DFT results

r²SCAN run on NaMo3O8 (space group Amm2) finished: energy width ΔE of the transparent range above the lowest plasmon resonance = 0.92 eV, width of the spectral range with hyperbolic behavior = 0.02 eV, CIELAB chroma C*_ab = 88, CIELAB L* = 76, a* = 17, color coordinate b* = 87
r2SCAN+U run on Tl₂V₃O₇ (space group C2/m, no. 12) finished: total magnetic moment per atom = 0.00 μB per atom
r²SCAN run on Cs₅SnP₃ (space group C2/m, no. 12) finished: shear modulus of elasticity = 6 GPa, tensile modulus = 14 GPa
derived from Boltzmann transport at a constant relaxation time (r2SCAN's bands fitted to HSE06's, with spin-orbit coupling), and from Boltzmann transport with scattering in proportion to the density of states (r2SCAN's bands fitted to HSE06's, with spin-orbit coupling) run on Ba3GeO (space group Pm-3m), temperature: 300, bands: hse06 finished: intrinsic (undoped) Seebeck coefficient S at room temperature (consensus of both models) = 0.0 μV K⁻¹
the bands' velocities (r2SCAN, with PBEsol's spin-orbit correction) run on CuGeAsTe (space group R3m, no. 160) finished: plasma energy ħω_p (r2SCAN) = 2.40 eV
r²SCAN run on Pb₂ScNbO₆ (space group Pa3̄, no. 205) finished: V/N = 13.6 Å³/atom
r²SCAN run on Cs₃K₃Pd₂PtC₆ (space group C2, no. 5), temperature: 300 finished: κ_L,c(300 K) from DFT (r2SCAN) + phonon BTE = 0.69 W/mK
r²SCAN run on MgGa4Se7 (space group Imm2) finished: shear modulus of elasticity = 19 GPa, tensile modulus = 48 GPa